Compound; Symmetry; Method; Remark; net spin moment [μB per atom]
cubic Sc₂CuHg; Fm-3m, No. 225; GGA-PBEsol; -; 0.00
orthorhombic NbCoB₂; Pnma, No. 62; GGA-PBE; -; 0.00
cubic NaReF₆; Fm-3m, No. 225; r²SCAN; -; 0.00
hexagonal KFeH₃; P6₃/mmc, No. 194; r²SCAN; the magnetic order is undecided; 0.44